Computed values

According to PBEsol, hexagonal close-packed lutetium (at 4 GPa) has a change in volume of -6.698 %.
At the PBE level, tetragonal PbTiO3 (P4mm) (at 16 GPa) shows a change in volume of -17.40 %.
According to PBEsol, Li2TiWO6 (R3) (at 6 GPa) has a change in volume of -5.704 %.
According to PBE, MgCd2Zn2S5 (R3m) (at 6 GPa) has a change in volume of -8.218 %.